Simulation summary

[PBE] GeSiO4 (space group P-421m): formation energy = -2.1 eV per atom
[PBEsol] Co6PtNi (space group P-6m2), -0.8% uniaxial strain along [0001]: magnetic moment = 1.4 Bohr magnetons per atom